We ran DD-PBE0 on HSE06 geometries on Al on Si's site next to Si on C's site in 4H-SiC [P63mc] (4H polytype, charge 0, spin 1/2, on the quasi-cubic site of C and the quasi-cubic site of Si, about C3v symmetry, nucleus: Si with 4 C at 1.90 Å, 3.2 Å from the atom with the most spin) (remark: the isotropic part lacks core polarization) and found that its Fermi-contact hyperfine coupling a for silicon-29 is -24.5 MHz and its axial component b of the ²⁹Si hyperfine tensor (A∥ = a + 2b) is -0.31 MHz.
When the Te_Si–Bi_Si pair in diamond cubic Si [Fd-3m, no. 227] (charge 0, spin 1/2, about C3v symmetry, nucleus: Si with 4 Si at 2.34 to 2.36 Å, 5.74 Å from the atom with the most spin, mean of 3 alike) is calculated with HSE06 (remark: probably depends on the cell's size; the isotropic part lacks core polarization), the Fermi-contact hyperfine coupling a for silicon-29 is -21.6 MHz and the axial component b of the ²⁹Si hyperfine tensor (A∥ = a + 2b) is -0.34 MHz.
When the Li_i–Zr_Si pair in low quartz (SiO2) (charge 0, spin 1/2, about C2 symmetry, nucleus: Si with 4 O at 1.59 to 1.62 Å, 3.2 Å from the atom with the most spin, mean of 2 alike) is calculated with HSE06 (remark: the isotropic part lacks core polarization), the Fermi-contact hyperfine coupling a for silicon-29 is -3.10 MHz and the axial component b of the ²⁹Si hyperfine tensor (A∥ = a + 2b) is -0.38 MHz.
When the H_i–F_O pair in HfSiO4 [I41/amd, no. 141] (charge -1, spin 1/2, about C1 symmetry, nucleus: Si with 4 O at 1.62 to 1.63 Å, 2.98 Å from the atom with the most spin) is calculated with PBEsol on HSE06 geometries (remark: this charge is never the stable one; the isotropic part lacks core polarization), the Fermi-contact hyperfine coupling a for silicon-29 is -9.98 MHz and the axial component b of the ²⁹Si hyperfine tensor (A∥ = a + 2b) is -0.22 MHz.
When the point defect Tc_Si in β-Si3N4 [P63/m, no. 176] (charge -2, spin 1/2, about C1 symmetry, nucleus: Si with 4 N at 1.64 to 1.77 Å, 3.03 Å from the atom with the most spin) is calculated with PBEsol on HSE06 geometries (remark: the isotropic part lacks core polarization), the Fermi-contact hyperfine coupling a for silicon-29 is -15.2 MHz and the axial component b of the ²⁹Si hyperfine tensor (A∥ = a + 2b) is -1.41 MHz.